First-principles data

Within BEEF-vdW, La3SiC2O9F3 in Amm2 (remark: doubtful: it includes the strain energy of another functional's geometry) is found to have an energy of mixing from LaCO3F and LaSiO3F in the P-62m structure of 11.66 meV/atom.